PBEsol predicts that tetragonal Li3Mn2Zn3 (P4mm) has a magnetization M of 0.9 μB/atom.

PBEsol predicts that tetragonal VTaO4 (P-4m2) (pressure: 3 GPa) has a magnetization M of 0.3 μB/atom.

optB86b-vdW gives rhombohedral VAlO3 (R-3) (-3% (0001) biaxial strain) a magnetization M of 0.2 μB/atom.

PBE+U predicts that CaCr2F8 (I422) has a magnetization M of 0.5 μB/atom.

PBE+U predicts that cubic MgGd4Ru (F-43m) has a magnetization M of 5.0 μB/atom.

PBEsol gives cubic iron(II) sulfide (FeS) (Fm-3m) (remark: not the ground state) a magnetization M of 1.3 μB/atom.

PBEsol gives cubic InCrF4 (P-43m) (in the unit cell of InTiF4) a magnetization M of 0.5 μB/atom.

PBE gives IrCo3 (P-6m2) (-1% biaxial strain in the (0001) plane) a magnetization M of 1.3 μB/atom.

PBE0 predicts that monoclinic CdMnSe2 (Pm) has a magnetization M of 0.0 μB/atom.

PBEsol gives cubic TaVCo4 (F-43m) (under uniaxial strain of -2.4% in the [001] direction) (remark: doubtful) a magnetization M of 0.1 μB/atom.

SCAN gives monoclinic Hf2TiVN4 (P2/m) a magnetization M of 0.2 μB/atom.

PBEsol gives tetragonal Sr2NiCoO6 (P4/mmm) (-3.6% (100) biaxial strain) a magnetization M of 0.3 μB/atom.

PBE predicts that trigonal VSbS3 (P3m1) has a magnetization M of 0.4 μB/atom.

PBE+U gives Na2KCrF6 (Fm-3m) a magnetization M of 0.3 μB/atom.

PBE gives hexagonal Zr2MnAs2 (P6_3/mmc) a magnetization M of 0.2 μB/atom.

r²SCAN+D3(BJ)-ATM predicts that monoclinic vanadium dioxide (VO2) (P2_1/c) has a magnetization M of 0.3 μB/atom.

PBE predicts that orthorhombic Sr2GaMnO5F (Pmmm) (+3% [100]/[001] shear strain) (remark: not the ground state) has a magnetization M of 0.3 μB/atom.

PBE gives cubic Sr2CoWS6 (Fm-3m) (pressure: 8 GPa) a magnetization M of 0.1 μB/atom.

PBEsol gives cubic HgFeAl4Se8 (F-43m) (+2.25% (001) biaxial strain, out-of-plane dimension fixed) a magnetization M of 0.3 μB/atom.

PBEsol gives CsMn2P2 (I4/mmm) a magnetization M of 0.7 μB/atom.

PBE+U predicts that monoclinic Sr2LaCo3O7 (P2) has a magnetization M of 0.6 μB/atom.

r2SCAN gives cubic Ba2VPtO6 (Fm-3m) a magnetization M of 0.1 μB/atom.

B3LYP predicts that rhombohedral CoZnO3 (R-3) (under uniaxial strain of +1% in the [0001] direction) has a magnetization M of 0.2 μB/atom.

PBE predicts that hexagonal Cr2PAs (P-6m2) has a magnetization M of 1.1 μB/atom.

WC gives cubic SrEuTi2O6 (Fm-3m) a magnetization M of 0.7 μB/atom.

r2SCAN predicts that tetragonal NaFeTaO4 (P4_322) has a magnetization M of 0.0 μB/atom.

LAK predicts that trigonal Li2MnN2 (P-3m1) (under uniaxial strain of +0.75% in the [1-100] direction) has a magnetization M of 0.6 μB/atom.

r2SCAN gives trigonal LiMnInF6 (P321) a magnetization M of 0.6 μB/atom.

r2SCAN gives Fe2CoNi (P4/mmm) (-1% biaxial strain in the (001) plane) a magnetization M of 2.2 μB/atom.

PBE gives MoMnB2 (I41md) a magnetization M of 0.5 μB/atom.

r2SCAN gives Rb2KFeF5 (P4/mbm) a magnetization M of 0.4 μB/atom.

LDA gives CrSSe (P3m1) (-4.5% biaxial strain in the (0001) plane, other dimensions held) a magnetization M of 0.7 μB/atom.